[r2SCAN with semicore states] amorphous In-Ga-Zn oxide (In:Ga:Zn = 5:1:6), Zn atom (bonded to 4 O at 1.93 to 2.03 Å), defect-free, quenched sample 5 (remark: such values missed their lab check; a learned potential made the glass): ⁶⁷Zn quadrupole coupling C_Q (eQV_zz/h) = 20.9 MHz